First-principles data

Compound, Symmetry, Case, Method, Remark, Result
Sc3SiC, Pm-3m, -, DFT (PBEsol), -, density of states within about 0.4 eV of the Fermi level 0.425 states/eV per atom
WIrRh2, Cmcm, -, r2SCAN meta-GGA, -, density of states within about 0.4 eV of the Fermi level 0.657 states/eV per atom; highest zone-centre vibration of the computed cell 240.6 cm⁻¹; energy of mixing from WIr3 and WRh3 in the P63/mmc structure -7.354 meV/atom
PdPtSn2, Pmn21, -, DFT-LDA, -, density of states within about 0.4 eV of the Fermi level 0.287 states/eV per atom
cadmium manganese oxide (Cd2MnO3), P63mc, -, SOGGA, not the ground state, density of states within about 0.4 eV of the Fermi level 0.149 states/eV per atom; spin polarisation near the Fermi level 65.44 %; largest spin moment on one atom 4.214 μB
Nb5Si, Cmmm, -, DFT-LDA, -, density of states within about 0.4 eV of the Fermi level 0.883 states/eV per atom
Ti-Zn-Al-In compound Ti6Zn2AlIn3, I4mm, -, optB88-vdW, -, density of states within about 0.4 eV of the Fermi level 0.940 states/eV per atom
V10InGa, C2/m, +2% biaxial strain in the (100) plane, TM, -, "density of states within about 0.4 eV of the Fermi level 1.098 states/eV per atom; energy relative to the unstrained cell 10.08 meV/atom; mean in-plane stress, positive in tension 5.288 GPa"
GeSi9C2, Pmm2, uniaxial strain ε = +0.8% along [100], r2SCAN meta-GGA, -, "density of states within about 0.4 eV of the Fermi level 0.042 states/eV per atom; energy relative to the unstrained cell 0.607 meV/atom; uniaxial stress, positive in tension 1.483 GPa"